| compound | symmetry | case | theory | remark | result |
|---|---|---|---|---|---|
| Ag3AuCu2Ga4 | Amm2 | - | r2SCAN | - | average distance from Au to its 10 nearest neighbors 2.785 Å |
| LaNiGa | P63/mmc | neutral Ni monovacancy, 24-atom supercell, referenced to the pure elements | MACE-MPA-0 (machine-learned potential) | - | formation energy 1.11 eV |
| Mg2Cd2S3Te | P3m1 | Se on the Te site, 1/4 substitution | HISS | - | theoretical max. energy gap near E_F 1.657 eV; theoretical HOMO-LUMO energy gap ΔE_HL 1.657 eV |
| TaNb6Co6 | R-3m | (10-11) surface, 8.4 Å film | r2SCAN | - | WF 4.13 eV |
| VMnRuCo | F-43m | - | PBEsol | - | lattice parameter a 5.812 Å |
| In3Al3B2N8 | Cmm2 | - | HSE06 | - | theoretical max. energy gap near E_F 2.281 eV; theoretical HOMO-LUMO energy gap ΔE_HL 2.281 eV |
| MgCd3Se2Te2 | P3m1 | Cl substituting for Se (site 1 of 4), 1 in 12 | WC | doubtful: the moment doesn't fit the electron count, so bands are partly filled on this k-mesh | net spin magnetic moment per cell 0.548 μ_B; maximum spin magnetic moment on a single atom 0.064 μ_B |
| MgHgS2 | Cm | - | r2SCAN | - | atomic volume 22.2 Å3/atom |
| NbMo4WCN5 | Pm | - | PBEsol | - | formation energy from the elements -0.60 eV per atom |
| L12 Ni3In | - | Ru on the In site, 1/8 substitution | AM05 | - | electronic density of states near the Fermi level (within about 0.4 eV) 1.199 states/eV per atom; spin polarisation of the electronic states near the Fermi level -0.59 %; net spin magnetic moment per cell 0.155 μ_B; maximum spin magnetic moment on a single atom 0.009 μ_B |
| Mg4VO5 | I4/m | (001)-oriented surface, film 4.2 angstroms in thickness | PBEsol+DMFT | not the ground state | maximum long-time d-shell magnetic moment in the paramagnetic phase 2.940 μ_B; highest instantaneous on-site magnetic moment of the d electrons 3.002 μ_B |
| Mg3CdZn2O6 | P-4m2 | - | r2SCAN | - | lattice parameter a 3.275 Å; cell length c 13.97 Å |
| Mg2Al2S2Se3 | P-3m1 | - | r2SCAN+rVV10 | - | hole effective mass (harmonic mean over directions) 0.581 m_0 |
| Hf3ZrIn4N8 | I4mm | - | r2SCAN | - | atomic volume 12.2 Å3/atom |
| CaLaY2Ru | P4/mmm | neutral La monovacancy, 30-atom supercell, referenced to the pure elements | r2SCAN | - | formation energy 2.27 eV |
| La3SO3 | R-3 | - | HSE06 | - | theoretical max. energy gap near E_F 3.063 eV; theoretical HOMO-LUMO energy gap ΔE_HL 0.930 eV |